Simulation summary

ordered La2Ni3PtSi0.5Ge3.5 [I-42m, #121] was studied in DFT-r2SCAN, where its average DOS within approximately ±0.4 eV of the Fermi level equals 0.572 states/eV per atom and its formation energy referenced to the P-4m2 phases of La2Ni3PtGe4 and La2Ni3PtSi4 equals 2.745 meV per atom.
A neutral Co-on-Ir antisite (CoIr) in CoIrF6 (cobalt iridium fluoride) [R-3, #148] (32-atom simulation cell) was studied in DFT-r2SCAN, where its average DOS within approximately ±0.4 eV of the Fermi level equals 0.439 states/eV per atom, its spin polarization around the Fermi energy equals -79.78 %, its total spin magnetic moment of the cell equals 20 μB and its maximum site-projected spin moment equals 3.029 μB.